Compound, System, Method, Remark, "Effect of solute on work of separation, per solute atom, Rice-Wang (positive = cohesion-enhancing, negative = embrittling), ground-state solute site on either fracture surface [eV]"
sulfur solute at the Σ3[1-10](112) symmetrical tilt grain boundary in body-centered cubic molybdenum, one solute atom per 0.73 nm², RPBE, only its sign in r2SCAN was checked against measurements, -3.49